We ran SCAN on CN3Zr4 [Cmmm] (+1% [001] uniaxial strain) and found that its density of states within about 0.2 eV of the Fermi level is 0.278 states/eV per atom. When O4Pb3 [P42/mbc] (+2% [100] uniaxial strain) is calculated with PBEsol, the mean electron mass is 0.37 m_e. We ran PBEsol on HfLiZr2 [Pmm2] and found that its volume is 20.9 Å³/atom. We ran PBE+U on FeLiO8S2 [C2/m] (biaxially strained by +0.75% in the (100) plane) and found that its calculated band gap is 1.64 eV. We ran optB88-vdW on C2SiTi [R3m] (remark: doubtful: it includes the strain energy of another functional's geometry) and found that its energy of formation is -0.21 eV/atom. When KO6ScZr2 [Pmm2] is calculated with SevenNet-0 (machine-learned potential) (remark: without LO-TO splitting), the top optical phonon is 712 cm-1. When MoReS2Se2 [P-6m2] is calculated with PBE+D3(BJ), the lattice constant a is 3.255 Å, the lattice constant c is 12.14 Å, the density is 7.517 g/cm³ and the mean distance to the nearest neighbour is 2.456 Å. We ran GFN1-xTB (tight binding) on Ge3Si [P3m1] and found that its volume is 23.7 Å³/atom.